Calculations on Sc5Ag4Cd (space group P4/mmm) with PET-OMat-S (machine-learned potential) yield a B_0 of 74 GPa. With PET-OMat-S (machine-learned potential), we obtain for Pb2HgSeTe2 (space group I4/mmm) a B_0 of 32 GPa. Calculations on Ca2Ag2PbSn3 (space group Cm) (at 0.5 GPa) with SevenNet-l3i5 (machine-learned potential) yield a B_0 of 48 GPa. With r²SCAN, we obtain for Sr4As2O (space group I4mm) a B_0 of 51 GPa. Calculations on BaAt2 (space group P-3m1) with HSE06+D3 yield a B_0 of 8 GPa. With PBEsol, we obtain for Pb4CdS2Se3 (space group R-3m) a B_0 of 60 GPa. Calculations on Ta3VIr2 (space group Fmm2) with PET-OMat-S (machine-learned potential) yield a B_0 of 224 GPa. With PBEsol, we obtain for Sc4CSeS2 (space group Imma) (62% unlike-species pairs, Imma ordering) a B_0 of 111 GPa. Calculations on InCdTiCl6 (space group P312) with r²SCAN yield a B_0 of 19 GPa. Calculations on TaPt7 (space group C2/m) with GFN1-xTB (tight binding) yield a B_0 of 199 GPa. With MACE-MPA-0 (machine-learned potential), we obtain for V4Ni (space group Fmmm) (under 12 GPa pressure) a B_0 of 254 GPa. With PBEsol, we obtain for RhCuAl2 (space group P4/mmm) a B_0 of 166 GPa. With r²SCAN, we obtain for InS (space group Fm-3m) (under 1.5 GPa pressure) a B_0 of 73 GPa. Calculations on Mn3CdGe2 (space group P6/mmm) with LDA yield a B_0 of 107 GPa. With r²SCAN, we obtain for Mg2CdBN3 (space group P6_3/mmc) a B_0 of 107 GPa. Calculations on Ga2SSe2 (space group P-3m1) with rev-vdW-DF2 yield a B_0 of 33 GPa. Calculations on MgMn2SSe2 (space group Imm2) (using the MgZn2SSe2 cell parameters) with MACE-MPA-0 (machine-learned potential) yield a B_0 of 57 GPa. With SevenNet-0 (machine-learned potential), we obtain for ordered Ge0.5Si3Sn0.5C3 (space group R3m) a B_0 of 154 GPa. Calculations on KB6 (space group Pm-3m) with r²SCAN yield a B_0 of 140 GPa. With r²SCAN, we obtain for PuRu2 (space group P6_3/mmc) (remark: doubtful) a B_0 of 169 GPa. With LDA, we obtain for TlSbF6 (space group R-3m) (started as C2/m) a B_0 of 37 GPa. Calculations on ordered In0.2Ga0.4Al0.4P (space group I-4m2) with GFN1-xTB (tight binding) yield a B_0 of 71 GPa. With SevenNet-l3i5 (machine-learned potential), we obtain for MnFe6Ge6 (space group P6/mmm) a B_0 of 132 GPa. With PBEsol, we obtain for Au3NbS3Se (space group R3m) (using the Ag3NbS3Se cell parameters) a B_0 of 34 GPa.